DFT results

crystal & case & functional & result \\
\hline
otherwise H-covered Si(110) & reaction SiH3CH3(g) → SiH2CH3* + H* (dissociative adsorption) at two top atoms that surface each other across a trough (bare Si and bare Si), 1.25 nm² cell & r2SCAN+rVV10 & bond distance of the new Si-Si bond in the product state 2.36 Å; H–Si distance for the bond formed in the reaction, in the product 1.49 Å \\
clean Ge(001)-(2×1) surface with Si as the topmost atomic layer & reaction SiHCl3(g) → SiHCl2* + Cl* (dissociative adsorption; the two halves go to facing atoms of two dimer rows) at whichever two nearby dimer atoms give the lowest path (bare Si and bare Si), 2.56 nm² supercell & r2SCAN+rVV10 & bond distance of the new Si-Si bond in the product state 2.33 Å; Cl–Si distance for the bond formed in the reaction, in the product 2.10 Å \\